Computed values

the reaction SiHOCH(CH2N(CH3)2)(CH3)* → dmap* + SiH* on Ni/Si-terminated NiSi(010) (axes b < a < c) (dmap: 1-dimethylamino-2-propoxide) was studied in RPBE//rev-vdW-DF2, where its activation barrier from the adsorbed reactant equals 0.19 eV.

Within PBE0-D3(BJ), the gas-phase reaction SiCl4 + H2S → SiCl3(SH) + HCl is found to have a magnitude of the transition state's imaginary frequency of 488 cm-1, a S-H distance in the transition state (breaking bond) of 1.485 Å, a Si-Cl distance in the transition state (breaking bond) of 2.487 Å, a Cl-H distance in the transition state (forming bond) of 1.722 Å and a Si-S distance in the transition state (forming bond) of 2.290 Å.

Within r²SCAN+rVV10, a C atom (in C6H13S; bonded to 2 H, C and S) of reacted HexSH (split into C6H13S (on W) and H (on W)) on clean (110) surface of tungsten (areal coverage of 0.88 per square nanometer) (remark: other products may be lower) is found to have a bond length C-H of 1.09 Å, a bond length C-C of 1.52 Å, a bond length C-S of 1.85 Å and a height above the adsorbate-free surface's top heavy atom of 3.6 Å.

Within PBE0-D3(BJ)//ωB97X-D3(BJ), the formation of Mo(N(CH3)2)F5 and SiH3F from MoF6 and SiH3N(CH3)2 by gas-phase ligand exchange (remark: not checked against measurements) is found to have a reaction enthalpy at 298 K of -90.6 kJ/mol.

the reaction HN(CH3)2* → CH3NHCH2* + H* on Rh(111) was studied in harmonic transition-state theory on optB88-vdW//rev-vdW-DF2 (remark: the same calculation in rev-vdW-DF2 missed its lab check on barriers), where its log10 of the forward rate constant in s⁻¹ (200 °C) equals 5.3, its log10 of the forward rate constant in s⁻¹ (300 °C) equals 6.6, its log10 of the forward rate constant in s⁻¹ (400 °C) equals 7.5, its log10 of the backward rate constant in s⁻¹ (300 °C, per site at unit coverages) equals 5.4 and its log10 of the reaction probability per collision from the gas (300 °C) equals 0.0.

Within RPBE//r²SCAN+rVV10, the ligand transfer F* + AlCl(CH3)2 → Cl* + AlF(CH3)2, which hands Cl to a top Al atom (originally bonded to 5 F) on AlF3 in amorphous form (surface unit cell of 1.39 nm²) (remark: not checked against measurements; one site of one small amorphous model) is found to have an adsorption energy before reaction (negative if bound) of -1.01 eV, a reaction energy (from the separated reactants to the separated products) of 0.12 eV, a reaction energy (from the separated reactants to the adsorbed products, before desorption) of -0.26 eV and a desorption energy of the gaseous product of 0.38 eV.

Within PBEsol on rescaled r²SCAN geometries, a F interstitial defect in trinickel aluminide (Ni3Al) (#221) (F absorbed from F2 gas into its preferred site, coordinated to 1 Al and 3 Ni) (remark: not checked against measurements; run without spin, though r2SCAN would give the crystal moments) is found to have a solution energy (without zero-point energy) of 1.04 eV and a solution energy (with zero-point energy from r2SCAN) of 1.09 eV.

Within rev-vdW-DF2//r²SCAN+rVV10, the reaction [C4H9S]* + Ru(chd)(CO)3 → [C4H9S]Ru(chd)(CO)2* + CO (Ru(chd)(CO)3 = tricarbonyl(1,3-cyclohexadiene)ruthenium) at a full inhibitor layer of butanethiol (bound by BuSH → C4H9S* + ½ H2; 5.6 per nm²), less one molecule per cell, on bare (100) face of TiN (1.78 nm² surface unit cell) (remark: not checked against measurements; a higher saddle may lie on the way; an unconfirmed saddle; the reference layer relaxed to a lower form) is found to have a transition-state energy (relative to the separated reactants) of 2.48 eV and an activation barrier (from the adsorbed state) of 2.92 eV.

Within HSE06, LuNi2B2C (I4/mmm) (r2SCAN structure) is found to have a product ρλ of resistivity and mean free path (constant mean free path, along a) of 9.33 ×10⁻¹⁶ Ω m², a product ρλ of resistivity and mean free path (constant mean free path, along c) of 10.7 ×10⁻¹⁶ Ω m² and a product ρλ of resistivity and mean free path (constant mean free path, from the conductivity's mean over directions) of 9.74 ×10⁻¹⁶ Ω m².

the gas-phase ion-pair formation e⁻ + Rh(MeCp)(C4H6) → Rh(C4H6)⁺ + MeCp⁻ + e⁻ (ligand: butadiene) was studied in PBE0-D3(BJ)//ωB97X-D3(BJ) (remark: not checked against measurements), where its thermochemical threshold energy at 0 K equals 8.93 eV.

Within rev-vdW-DF2, CH3NHCH2* dissociation to CH3NHCH* + H* on the CoAl(110) surface exposing both Al and Co is found to have a C-H distance in the transition state (breaking bond) of 1.61 Å, a magnitude of the transition state's imaginary frequency (rigid slab) of 717 cm-1, a net Bader charge on the adsorbate in the transition state of -0.68 e and a zero-point correction to the forward barrier of -0.12 eV.

the addition WOCl4(g) + BCl3(g) → W(BCl2O)Cl5(g) was studied in transition-state theory with Eckart tunneling on ωB97M-V//ωB97X-D3(BJ) (remark: not checked against measurements; may be far slower at low pressure), where its log10 of the rate constant in cm³ molecule⁻¹ s⁻¹ (100 °C, high-pressure limit) equals -22.2, its log10 of the rate constant in cm³ molecule⁻¹ s⁻¹ (200 °C, high-pressure limit) equals -20.7, its log10 of the rate constant in cm³ molecule⁻¹ s⁻¹ (300 °C, high-pressure limit) equals -19.6 and its log10 of the rate constant in cm³ molecule⁻¹ s⁻¹ (400 °C, high-pressure limit) equals -18.9.